First-principles data

Crystal & Symmetry & Theory & Result \\
\hline
tetragonal LuCuMo$_{2}$O$_{8}$ & I$\bar{4}$ & r²SCAN & volume per atom 11.7 Å³/atom \\
monoclinic CaAlGeN$_{3}$ & Cc & r²SCAN & shear modulus 85 GPa; E-modulus 217 GPa \\